Calculated properties

r2SCAN with HSE06's shift gives a-Sb53Se34Te13 (remark: a learned potential made the glass) a n(1550 nm) of 4.530.
r2SCAN with HSE06's shift gives a-As50Se35Ge15 (remark: a learned potential made the glass) a n(1550 nm) of 3.182.
r2SCAN with HSE06's shift gives a-HfO2-ZrO2 (46 mol% ZrO2, balance HfO2) (remark: a learned potential made the glass) a calculated optical band gap Eg from the Tauc plot of 5.23 eV and a n(633 nm) of 2.127.
DFT-r2SCAN gives amorphous In47Zn27Zr16Ga10 oxide (remark: a learned potential made the glass) a low-frequency dielectric constant of 17.0.
r2SCAN with HSE06's shift predicts that a-Te72In15Ge13 (remark: a learned potential made the glass; this method failed a lab check: Tauc gap, between like materials) has a calculated optical band gap Eg from the Tauc plot of 0.552 eV.
r2SCAN with HSE06's shift gives a-Al2O3-TiO2-HfO2 (molar ratio 61.3:25.8:12.9) (remark: a learned potential made the glass) a calculated optical band gap Eg from the Tauc plot of 4.41 eV and a n(633 nm) of 1.850.
r2SCAN with HSE06's shift predicts that a-In2O3-ZrO2-HfO2 (molar ratio 66.7:20:13.3) (remark: a learned potential made the glass) has a n(633 nm) of 2.107.
r2SCAN+rVV10 predicts that a-ZrO2-MgO-La2O3 (molar ratio 61.3:31.2:7.5) (remark: a learned potential made the glass) has a dens. of 5.115 g/cc, a Young's modulus of 132 GPa, an average coordination number of the cations of 6.07, an average bond length of 2.167 Å and a formation energy per atom (E_form) of -3.51 eV per atom.
r2SCAN+rVV10 gives a-ZnO-SnO2-MgO (molar ratio 58:31:11) (remark: a learned potential made the glass) a dens. of 5.807 g/cc, a Young's modulus of 109 GPa, an average coordination number of the cations of 4.83, an average bond length of 2.025 Å and a formation energy per atom (E_form) of -1.77 eV per atom.
DFT-r2SCAN predicts that a-Si0.61La0.23B0.11Al0.05O0.88N0.61 (remark: a learned potential made the glass) has a low-frequency dielectric constant of 11.3.
r2SCAN+rVV10 gives a-Ta2O5-BaO-Ga2O3-GeO2 (molar ratio 39.7:29:13:18.3) (remark: a learned potential made the glass) a dens. of 6.525 g/cc, a Young's modulus of 73.9 GPa, an average coordination number of the cations of 5.84, an average bond length of 2.181 Å and a formation energy per atom (E_form) of -2.81 eV per atom.
r2SCAN with HSE06's shift predicts that a-Sb59S32As9 (remark: a learned potential made the glass; this method failed a lab check: Tauc gap, between like materials) has a calculated optical band gap Eg from the Tauc plot of 0.553 eV.
DFT-r2SCAN predicts that amorphous Ge34P11Te35Se20 (remark: a learned potential made the glass) has a low-frequency dielectric constant of 19.4.
r2SCAN with HSE06's shift gives amorphous Ti54Ta46 oxide (remark: a learned potential made the glass) a calculated optical band gap Eg from the Tauc plot of 4.19 eV and a n(633 nm) of 2.250.
DFT-r2SCAN predicts that a-SnO2-GeO2 (molar ratio 71:29) (remark: a learned potential made the glass) has a low-frequency dielectric constant of 13.3.
r2SCAN with HSE06's shift predicts that amorphous Ge22Se47Te31 (remark: a learned potential made the glass; this method failed a lab check: Tauc gap, between like materials) has a calculated optical band gap Eg from the Tauc plot of 1.08 eV.
DFT-r2SCAN predicts that amorphous La58Ti31Nb11 oxide (remark: a learned potential made the glass) has a low-frequency dielectric constant of 22.6.
DFT-r2SCAN gives a-La2O3-Y2O3-TiO2 (molar ratio 51.3:16.8:31.9) (remark: a learned potential made the glass) a low-frequency dielectric constant of 22.9.
a learned potential gives amorphous Ge40Se40.2Te19.8 a dens. of 4.702 g/cc, an atomic number density of 32.91 atoms/nm³ and a mean coordination number ⟨r⟩ of 2.827.
r2SCAN+rVV10 gives a-Se54Sb40S6 (remark: a learned potential made the glass) a dens. of 5.100 g/cc, a Young's modulus of 19.9 GPa, a mean coordination of 2.61, an average bond length of 2.633 Å and a formation energy per atom (E_form) of -0.196 eV per atom.
r2SCAN with HSE06's shift predicts that a-Si0.88H0.12 (2.144 g/cm3) (remark: a learned potential made the glass; this method failed a lab check: refractive index) has a n(633 nm) of 3.931.
r2SCAN with HSE06's shift gives a-Ta2O5-ZrO2 (molar ratio 58.7:41.3) (remark: a learned potential made the glass) a calculated optical band gap Eg from the Tauc plot of 4.67 eV and a n(633 nm) of 2.160.
DFT-r2SCAN gives a-Se53Sb29Te10Ge8 (remark: a learned potential made the glass) a low-frequency dielectric constant of 22.3.
r2SCAN+rVV10 gives a-SnO2-In2O3-ZnO (14.9 mol% In2O3 and 13.8 mol% ZnO, balance SnO2) (remark: a learned potential made the glass) a dens. of 6.539 g/cc, a Young's modulus of 120 GPa, an average coordination number of the cations of 5.65, an average bond length of 2.086 Å and a formation energy per atom (E_form) of -1.74 eV per atom.
r2SCAN with HSE06's shift predicts that amorphous As39Sb24Se37 (remark: a learned potential made the glass; this method failed a lab check: Tauc gap, between like materials) has a calculated optical band gap Eg from the Tauc plot of 0.844 eV.
r2SCAN with HSE06's shift predicts that a-Ge36S33Se31 (remark: a learned potential made the glass; this method failed a lab check: Tauc gap, between like materials) has a calculated optical band gap Eg from the Tauc plot of 1.84 eV.
DFT-HSE06 predicts that a-As47Se36.5Ge11.5S5 (remark: a learned potential made the glass) has a calculated energy gap excluding band tails of 1.97 eV.
r2SCAN with HSE06's shift predicts that a-Te37Se32Si31 (remark: a learned potential made the glass) has a n(1550 nm) of 2.485.
r2SCAN+rVV10 predicts that a-Te85As15 (remark: a learned potential made the glass) has a Young's modulus of 17.9 GPa, a mean coordination of 2.37, an average bond length of 2.777 Å and a formation energy per atom (E_form) of 0.127 eV per atom.
DFT-r2SCAN predicts that a-Si0.62Al0.38O0.61N0.8 (remark: a learned potential made the glass) has a low-frequency dielectric constant of 8.40.
r2SCAN with HSE06's shift gives melt-quenched amorphous Si0.81Zr0.19O0.528N0.981 (remark: a learned potential made the glass) a calculated optical band gap Eg from the Tauc plot of 3.62 eV and a n(633 nm) of 2.005.
DFT-r2SCAN predicts that a-Si0.63C0.07N0.22H0.08 (2.537 g/cm3) (remark: a learned potential made the glass) has a low-frequency dielectric constant of 13.2.